DFT results

compound & space group & theory & remark & energy relative to the composition-weighted average of TiO and TiSe in their P-6m2 forms [meV/atom] \\
\hline
Ti₆Se₅O & P-62m & DFT (PBEsol) & doubtful: the cell and its end members may not have kept one structure & 167.8 \\
Ti₆SeO₅ & P-62m & BEEF-vdW & - & 220.0 \\